Computed values

Q: What does r2SCAN+rVV10 give for SiHMe3 adsorbed on Si(110), with one H on each top Si atom (molecular adsorption, coverage 0.80 nm⁻²) (remark: not checked against measurements)?
A: The adsorption energy (negative if bound) is -0.27 eV.

Q: What does rev-vdW-DF2//r2SCAN+rVV10 give for Si2Cl6 on fluorinated monoclinic HfO2(-111) with 18.3 F/nm² (molecular adsorption, coverage 0.76 nm⁻²) (remark: not checked against measurements; the surface is metastable, as it has a lower form)?
A: The adsorption energy (negative if bound) is -0.41 eV.

Task: estimate the r2SCAN+rVV10//rev-vdW-DF2 result for Al(acac)(CH3)2 adsorbed on Mo(111) (acac: acetylacetonate) (remark: the same calculation in rev-vdW-DF2 missed its lab check).
Answer: adsorption energy (negative if bound) -3.60 eV and formation energy (against Al(s), CH4(g), H2O(g) and H2(g)) 1.77 eV

Q: What does ωB97M-V//r2SCAN+rVV10 give for 2,3-dimethyl-1,3-butadiene adsorbed on hydroxylated α-Al2O3(0001), with 15.3 bridging OH per nm² (molecular adsorption, coverage 0.73 nm⁻²) (remark: not checked against measurements)?
A: The adsorption energy (negative if bound) is -0.73 eV.

Task: estimate the rev-vdW-DF2 result for NH3 adsorbed on the Ru(0001) surface precovered with 5.9 × 10^14 N atoms/cm² (cell cross-section 1.02 nm^2) (remark: this method missed its lab check on clean surfaces).
Answer: adsorption energy (negative if bound) -1.55 eV and change in adsorption energy from the clean surface (positive if weaker) -0.36 eV

Task: estimate the r2SCAN+rVV10 result for HCl on amorphous SiO2 with 2.1 trimethylsiloxy (OSiMe3) and 2.1 OH groups per nm² (molecular adsorption, coverage 0.69 nm⁻²) (remark: not checked against measurements; one small patch, and a learned potential made the glass; the surface is metastable, as it has a lower form).
Answer: adsorption energy (negative if bound) -0.41 eV